First-principles data

Formula & Symmetry & Functional & Result \\
\hline
CoSCl & Pmmn & r2SCAN+rVV10 & valence band DOS mass 2.1 mₑ; effective density of states in the valence band at 300 K 7.5e+19 cm^-3; VB1–VB2 splitting 0.17 eV \\
CuClF & Pmmn & r2SCAN+rVV10 & valence band DOS mass 13 mₑ; effective density of states in the valence band at 300 K 1.2e+21 cm^-3; energy separation to the next valence band of the same spin 0.00 eV \\
VCdI$_4$ & C2/m & r2SCAN+U+rVV10 & valence band DOS mass 2.8 mₑ; effective density of states in the valence band at 300 K 1.2e+20 cm^-3; energy separation to the next valence band of the same spin 0.02 eV \\
Nb4P2S21 & C2 & r2SCAN+rVV10 & valence band DOS mass 4.9 mₑ; effective density of states in the valence band at 300 K 2.8e+20 cm^-3; VB1–VB2 splitting 0.01 eV \\
GaGeBr & Cmcm & r2SCAN+rVV10 & valence band DOS mass 0.60 mₑ; effective density of states in the valence band at 300 K 1.2e+19 cm^-3; VB1–VB2 splitting 1.27 eV \\
TiGeTe$_4$ & Cmc2$_1$ & r2SCAN+rVV10 & valence band DOS mass 0.67 mₑ; effective density of states in the valence band at 300 K 1.4e+19 cm^-3; VB1–VB2 splitting 0.08 eV \\
diindium triselenide & C2/m & r2SCAN+rVV10 & valence band DOS mass 1.9 mₑ; effective density of states in the valence band at 300 K 6.5e+19 cm^-3; VB1–VB2 splitting 0.56 eV \\
ScKGe$_2$Cl$_8$ & P-1 & r2SCAN+rVV10 & valence band DOS mass 3.8 mₑ; effective density of states in the valence band at 300 K 1.9e+20 cm^-3; VB1–VB2 splitting 0.19 eV \\
InSiSe$_3$ & C2/m & r2SCAN+rVV10 & valence band DOS mass 1.6 mₑ; effective density of states in the valence band at 300 K 5.3e+19 cm^-3; VB1–VB2 splitting 0.51 eV \\
NpO$_5$C & Imm2 & r2SCAN+rVV10 & valence band DOS mass 23 mₑ; effective density of states in the valence band at 300 K 2.8e+21 cm^-3; energy separation to the next valence band of the same spin 1.17 eV \\
Zr(NH3)F4 & P-1 & r2SCAN+rVV10 & valence band DOS mass 2.8 mₑ; effective density of states in the valence band at 300 K 1.2e+20 cm^-3; VB1–VB2 splitting 0.13 eV \\
GaIrCl6 & C2 & r2SCAN+rVV10 & valence band DOS mass 3.4 mₑ; effective density of states in the valence band at 300 K 1.6e+20 cm^-3; VB1–VB2 splitting 0.15 eV \\
TeSe2 & C2/m & r2SCAN+rVV10 & valence band DOS mass 1.4 mₑ; effective density of states in the valence band at 300 K 4.1e+19 cm^-3; VB1–VB2 splitting 1.07 eV \\
Mn2I3Cl & C2/m & r2SCAN+U+rVV10 & valence band DOS mass 3.8 mₑ; effective density of states in the valence band at 300 K 1.9e+20 cm^-3; energy separation to the next valence band of the same spin 0.20 eV \\
GdPSeS$_3$ & P2$_1$/m & r2SCAN+rVV10 & valence band DOS mass 0.95 mₑ; effective density of states in the valence band at 300 K 2.3e+19 cm^-3; energy separation to the next valence band of the same spin 0.49 eV \\
digallium pentatelluride & C2/m & r2SCAN+rVV10 & valence band DOS mass 0.92 mₑ; effective density of states in the valence band at 300 K 2.2e+19 cm^-3; VB1–VB2 splitting 0.36 eV \\